First-principles data

Formula & System & Functional & Remark & Result \\
\hline
Ru(0001)-(2×2) with 0.25 ML of O in hcp sites & surface Ru atom (bonded to 9 Ru, and to Cl of the adsorbate; 1.2 Å below the adsorbate-free surface's top heavy atom; one of 2 alike) beside intact adsorbed ZrCl4, adsorption density 0.99 nm⁻² & RPBE ΔSCF on r2SCAN+rVV10 geometries & its lab check passed, but had no case like this & Ru 3d5/2 binding energy (referenced to the Fermi level, calibrated to one measured line) 279.72 eV; Ru 3d5/2 binding energy shift relative to the substrate peak -0.28 eV \\
bare, unpassivated (110) RuAl & surface Ru atom (bonded to 6 Al and 4 Ru, and to Cl of the adsorbate; level with the adsorbate-free surface's top heavy atom; one of 3 alike) beside reacted MoOCl4 (split into Cl3MoO (on Al and Ru) and Cl (on Al and Ru)), adsorption density 1.00 nm⁻² & PBEsol ΔSCF on r2SCAN+rVV10 geometries & its lab check passed, but had no case like this; its calibration, in a metal, may not carry over; other products may be lower & Ru 3d5/2 binding energy (referenced to the Fermi level, calibrated to one measured line) 278.65 eV \\